Calculated properties

Q: What does PW6B95-D3(BJ) on a saddle from the learned potential OrbMol-v2 give for the gas-phase oxidative addition Ir(CH2CHCH2)(CO)3 + SiH4 → IrH(CH2CHCH2)(SiH3)(CO)3 (remark: not checked against measurements; DFT didn't confirm this saddle)?
A: The saddle-point electronic energy on the singlet PES relative to the reactant asymptote is 39.8 kJ mol⁻¹.

Task: estimate the rev-vdW-DF2 with HSE06 band edges result for W at the Mg position in ordered Mg0.75Cd0.25Te (space group P-43m) (chemically ordered alloy, elemental reservoirs (Δμi = 0 for all species)) (remark: not checked against measurements).
Answer: E_form (EF at midgap) 5.62 eV and equilibrium charge state for a mid-gap Fermi level 1 e